compound & space group & case & theory & calculated minimum direct band gap [eV] \\
\hline
InAl4As3Sb2(010) surface & Cm, No. 8 & 6.3 Å film & HSE12 & 1.208 \\
Rb2CuTaSe4 & Fddd & (010) surface, 17.3 Å film & hybrid DFT (HSE06) & 2.459 \\